First-principles data

Within DFT-PBEsol, AlB2CaGaO7 [R3c, No. 161] is found to have an energy of mixing from CaAl2B2O7 and CaGa2B2O7 in the R-3c structure of -1.501 meV/atom.